compound, symmetry, theory, volume [Å³/atom]
ordered In₀.₅Ga₀.₂₅Al₀.₂₅Sb, "P4̄m2, #115", DFT-LDA, 30.9
MgGa₅O₈, "F4̄3m, #216", HISS, 10.5